DFT results

| crystal | system | theory | remark | result |
|---|---|---|---|---|
| complex of one oxygen vacancy and added NH near the boundary between an amorphous SiO2 film and the underlying amorphous InGaZnO4 (atomistic model 2) | 1.7 Å from interface 1 on the amorphous SiO2 side | HISS | one site in one model; one charge is only metastable; the passivant doesn't stay bonded at the defect; includes a wider rearrangement of the stack; the same calculation in HSE06 missed its lab check | transition level above valence band of amorphous InGaZnO4 (+4/+3) -0.41 eV |
| an O vacancy with added 2 H near the interface of amorphous Al2O3 on amorphous InGaZnO4 | 1.2 Å into the amorphous Al2O3 from interface 1 | HISS | one site in one model; one charge is only metastable; the passivant doesn't stay bonded at the defect; includes a wider rearrangement of the stack; its depth differs with its charge; the same calculation in HSE06 missed its lab check | transition level above valence band of amorphous InGaZnO4 (+2/0) 4.37 eV |